Computed values

| crystal | symmetry | system | experiment | theory | remark | result |
|---|---|---|---|---|---|---|
| tetragonal LaPt₂GeSi(100) surface | P4/nmm | 6.5 Å film | - | PBE | - | surface formation energy 1.17 J m⁻² |
| monoclinic ordered Hf₀.₅Zr₀.₅O₂ | Pc | neutral O vacancy (site 4 of 4), 24-atom cell | - | HSE06 | - | computed largest energy gap near the Fermi level 3.291 eV; computed E_gap (HOMO-LUMO) 1.826 eV |
| argutite (germanium(IV) oxide) | - | (110) surface plane, 9.5 Å film | - | LDA | - | ionization potential 7.98 eV |
| rhombohedral GaBAsSb(112̄0) surface | R3m | 5.7 Å film | - | LDA | - | surface formation energy 0.96 J m⁻² |
| cubic ordered Rb₀.₅K₀.₅WO₃ | Fm3̄m | - | - | LDA | - | formation enthalpy -2.53 eV atom⁻¹ |
| ZrNBr | Pmmn | sheet, 1 layer | - | LDA | - | formation enthalpy -2.15 eV atom⁻¹ |
| Hf₃Se₅Te | - | sheet | - | PBE | - | lattice parameter a 6.588 angstrom; mean nearest-neighbour (NN) spacing 2.705 angstrom; distance between the outermost atomic planes 3.410 angstrom; average distance from Se to its 3 nearest neighbors 2.684 angstrom |
| Nb2O5 | Pmmn | (010) surface, 12.9 Å film | Nb2O5 (phase not stated): electron affinity 4.33 eV | HSE06@PBE | - | electron affinity 3.87 eV |
| tetragonal InZrCN(110) surface | P4/mmm | 9.3 Å film | - | LDA | - | work function φ 3.91 eV |
| tetragonal lutetium nickel borocarbide | I4/mmm | - | - | PBE | doubtful: it includes the strain energy of another functional's geometry | formation enthalpy -0.51 eV atom⁻¹ |
| rhombohedral TiHfCN | R3m | Ta replacing Hf, 1 in 7 | - | TPSS | doubtful: it includes the strain energy of another functional's geometry | energy of substitution 1.03 eV |
| orthorhombic vanadium oxymonochloride | Pmmn | sheet, 1 layer | - | r2SCAN | - | highest spin moment of any atom 1.873 Bohr magnetons |
| cubic Pt₂CuZn(110) surface | Fm3̄m | 8.5 Å film | - | PBE | doubtful | DOS within ~0.2 eV of E_F 0.390 states/eV per atom |
| Hf4CN3 | Cmmm | neutral C-on-N antisite (site 2 of 2), 32-atom cell | - | PBE | - | mean radial shift ⟨Δr⟩ of the defect's first neighbours (negative if inward) -0.021 angstrom; greatest distance moved by any host atom 0.028 angstrom |
| monoclinic ordered Hf₀.₅Ti₀.₅O₂(001) surface | P2/c | 7.6 Å film | - | PBEsol | - | surface formation energy 1.19 J m⁻² |
| wurtzite magnesium telluride(112̄0) surface | P6₃mc | 4.6 Å film | - | PET-OMAD-S+D3(BJ) (machine-learned potential) | - | surface formation energy 0.48 J m⁻² |
| trigonal GeSi₂ | P3m1 | - | - | r2SCAN | - | formation enthalpy 0.01 eV atom⁻¹ |
| monoclinic Mo₆C₅(110) surface | C2/m | 13.2 Å film | - | r²SCAN+SOC | doubtful: it includes the strain energy of another functional's geometry | surface formation energy 1.73 J m⁻² |
| monoclinic Ga₂GeSiO₇(010) surface | Cm | 12.2 Å film | - | PBE+D3(BJ) | - | electron affinity 5.40 eV |
| trigonal hafnium(IV) oxide | P3̄m1 | sheet, 1 layer | - | SevenNet-l3i5+D3(BJ) (machine-learned potential) | - | formation enthalpy -3.28 eV atom⁻¹ |
| InGaAlAs3 | Pmm2 | Cd substituting for In, 1 in 4 | - | HSEsol | doubtful | total spin magnetic moment of the cell 0.000 Bohr magnetons; highest spin moment of any atom 0.000 Bohr magnetons |
| rhombohedral TaSiC₂(112̄0) surface | R3m | 4.8 Å film | - | PBEsol | - | DOS within ~0.2 eV of E_F 0.285 states/eV per atom |
| tetragonal Fe₂PtNi₉ | P4/mmm | - | - | TPSS | doubtful: it includes the strain energy of another functional's geometry | formation enthalpy -0.07 eV atom⁻¹ |
| rock-salt stannous telluride(001) surface | - | 15.7 Å film | bulk SnTe (NaCl type, Fm-3m): band gap 0.18 eV (at L) | HSE06 | - | computed energy band gap 0.48 eV |